{"formula": "hydrogen-terminated silicon (111) with one Si-H bond per top-layer atom", "case": "etch step (*Si)GeBr3 + HF(g) + H2O(g) → *SiH + GeBr3F(g) + H2O(g) (HF breaking the last Ge-Si back bond, with H2O as the proton's relay), 1.15 nm² cell", "xc": "HSE06-D3(BJ)//r²SCAN+rVV10", "remark": "its k-points omit Γ, so the gap may be too wide", "theoretical band gap of the thin slab before the reaction step, including surface states [eV]": 1.85, "E_HOMO − E_vac of the slab before reaction [eV]": -5.91, "vacuum-referenced lowest unoccupied eigenvalue of the slab prior to the step [eV]": -4.06, "theoretical E_gap (thin slab, incl. surface states, TS) [eV]": 1.27, "theoretical thin-slab E_gap incl. surface states after reaction and desorption of any volatile product [eV]": 1.85, "vacuum-referenced energy of the slab's highest occupied state after reaction and desorption of any volatile product [eV]": -5.27}
{"formula": "SiO₂ (amorphous, free surface OH: 1.4 nm⁻²)", "case": "etch step (*O)3Si(OH) + HF(g) + H2O(g) → (*O)3SiF + H2O(g) + H2O(g) (HF replacing OH, with H2O as the proton's relay), at the Si that starts bonded to O at 1.62, O at 1.64, O at 1.64 and O at 1.66 Å, whose 1.62 Å bond breaks, 1.45 nm² cell", "xc": "HSE06-D3(BJ)//r²SCAN+rVV10", "remark": "one patch of a glass that a learned potential made; one site of one small amorphous model; the surface is metastable, as it has a lower form", "theoretical band gap of the thin slab before the reaction step, including surface states [eV]": 6.90, "E_HOMO − E_vac of the slab before reaction [eV]": -8.95, "vacuum-referenced lowest unoccupied eigenvalue of the slab prior to the step [eV]": -2.05}